F-43m ScNiSb(110) on Pa-3 SrN2O6(110); r2SCAN+rVV10; interfacial work of separation 1.22 J m-2; minimum atom–atom distance between film and substrate 1.79 angstrom; interfacial dipole energy 0.12 eV